Calculated properties

## Si dangling bond back-bonded to two Si and one O near the HfSiO4/Si(001) interface, 0.7 Å into the Si from interface 1, the upper (001) face of Si against HfSiO4, total charge 0, reaction: Si-H + HCl → Si-Cl + H2
DFT (r2SCAN) results
remark: one path at one site in one model; not checked against measurements
initial-state energy relative to the isolated neutral passivated site and gas-phase HCl: 0.99 eV
transition-state energy relative to the isolated neutral passivated site and gas-phase HCl: 1.68 eV
asymptotic reaction energy (separated reactants to separated products): -0.51 eV

## a Si dangling bond (backed by two Si and one O) near the interface of Al2O3 on Si(001), 0.6 Å into the Si from interface 1, the upper (001) face of Si against Al2O3, total charge 0, reaction: among the atoms of Si-H + HCl, a step that breaks Si-H and O-H and forms Si-Cl, Al-O and H-H
HISS results
remark: one path at one site in one model; not checked against measurements
initial-state energy relative to the isolated neutral passivated site and gas-phase HCl: 0.06 eV

## Si dangling bond back-bonded to two Si and one O near the SiO2/Si(001) interface, 1.2 Å into the Si from interface 1, total charge 0, reaction: Si-H + HCl → Si-Cl + H2
hybrid DFT (HSE06) results
remark: one path at one site in one model; the reactants have a lower arrangement; not checked against measurements
initial-state energy relative to the isolated neutral passivated site and gas-phase HCl: 0.72 eV